{"formula": "MnPtNi2", "sg": "Pmm2", "case": "+2% biaxial strain in the (001) plane, other dimensions held", "xc": "PBEsol", "density of states within about 0.2 eV of the Fermi energy [states/eV per atom]": 1.009, "avg. Fermi velocity vF [10⁵ m/s]": 2.518, "spin polarization around the Fermi energy [%]": -29.69, "maximum spin magnetic moment on a single atom [Bohr magnetons]": 3.565, "total energy per atom referenced to zero strain [meV/atom]": 11.90, "half-trace of the in-plane stress tensor (compression negative) [GPa]": 7.864}
{"formula": "ZrSe2", "case": "free-standing 2D crystal", "xc": "HSE06", "ionization potential [eV]": 5.93}
{"formula": "ScLu2AlO6", "sg": "R3", "xc": "r2SCAN", "effective mass of electrons [mₑ]": 0.83}
{"formula": "BaS2", "sg": "C2/c", "xc": "WC", "shear modulus (VRH average) [GPa]": 13.74, "VRH-averaged elastic modulus E [GPa]": 37.09, "Poisson's ratio from the Hill-averaged bulk and shear moduli": 0.350, "polycrystalline longitudinal sound velocity [km/s]": 3.910, "aggregate shear-wave velocity VS [km/s]": 1.878, "elastic Debye temperature θD [K]": 205.5}
{"formula": "CeAuSn", "sg": "P6_3mc", "xc": "r2SCAN", "magnetic moment per atom [μB/atom]": 0.35}
{"formula": "V2CO", "sg": "R-3m", "case": "-1.5% isotropic strain within the (0001) plane", "xc": "PBEsol", "lattice strain Δd/d0 of the (0001) planes [%]": 1.228}
{"formula": "FeSi", "sg": "P2_13", "case": "in the unit cell of OsSi", "experiment": "unstrained FeSi (B20, P213): Debye temperature = 680 K (from elastic constants)", "xc": "PET-OMat-S (machine-learned potential)", "polycrystalline longitudinal sound velocity [km/s]": 4.487, "aggregate shear-wave velocity VS [km/s]": 3.402, "elastic Debye temperature θD [K]": 452.9}
{"formula": "fluorite CaF2", "case": "biaxially strained by +1% in the (001) plane, cell otherwise fixed", "xc": "PW91", "effective mass of electrons [mₑ]": 0.55}
{"formula": "Cs2SiBrI5", "sg": "I4mm", "xc": "r2SCAN", "E_f [eV per atom]": -1.18}
{"formula": "In2GaAlSb4", "sg": "R3m", "xc": "r2SCAN", "remark": "doubtful: it includes the strain energy of another functional's geometry", "E_f [eV per atom]": -0.22}
{"formula": "Ni2Ag3Cu11", "sg": "P3m1", "xc": "PET-OMat-S (machine-learned potential)", "remark": "without LO-TO splitting", "highest phonon wavenumber at q = 0 (without LO–TO splitting) [cm⁻¹]": 265}
{"formula": "SnGeO4", "sg": "Cmmm", "case": "+0.5% uniaxial strain along [100]", "xc": "PBE", "volume [Å³/atom]": 11.2}
{"formula": "B2 LuAu", "sg": "Pm-3m", "case": "-2% biaxial strain in the (111) plane", "xc": "PET-OMat-S (machine-learned potential)", "total energy per atom referenced to zero strain [meV/atom]": 8.241, "half-trace of the in-plane stress tensor (compression negative) [GPa]": -3.038}
{"formula": "PbTe2O5", "sg": "P2_1/c", "xc": "PBE+rVV10L", "hole effective mass (harmonic mean over directions) [mₑ]": 2.271}
{"formula": "RuNiBi2", "sg": "P-3m1", "xc": "PBE", "volume [Å³/atom]": 20.6}
{"formula": "V4ZnC3", "sg": "P6_3/mmc", "xc": "PBE", "density of states within about 0.4 eV of the Fermi energy [states/eV per atom]": 0.534}